MgCoO<sub>2</sub> (Pmmm, orthorhombic) / MS2 / calculated bandgap 0.00 eV
ordered Si<sub>0.5</sub>Ge<sub>0.5</sub> (R-3m, rhombohedral) / PET-OMAD-S (machine-learned potential) / ΔH<sub>f</sub> 0.01 eV/atom
TiSnTeSSe<sub>2</sub>, 2D form, +0.5% biaxial strain in its plane / HSE06 (remark: doubtful: the step to a band edge, which was taken from another method's bands, may not hold here) / calculated bandgap 0.32 eV
BiTe<sub>3</sub> (R3m, rhombohedral) / PET-OMAD-S (machine-learned potential) / cell volume per atom 30.9 Å^3/atom